Simulation summary

[HSE06] m-HfO2, W_Hf, spin magnetic moments of 1 and 2 μB in charge states +1 and 0, respectively (remark: such barriers missed their lab check, and real ones can be far lower): ΔEb for electron capture, q = +1 (classical, from potential energy curves along the configuration coordinate) = 0.40 eV, nonradiative electron capture barrier in the Marcus approximation, charge state +1 before capture = 0.40 eV
[r2SCAN+rVV10//rev-vdW-DF2] the reaction cyclo[CH(SiH3)CHCHCHCH]* → cyclo[CH(SiH2)CHCHCHCH]* + H* on Sc/Si-terminated ScSi(010) (axes c < a < b) (remark: not checked against measurements; the program warned about an electronic state): ΔrE for separately adsorbed species = -0.12 eV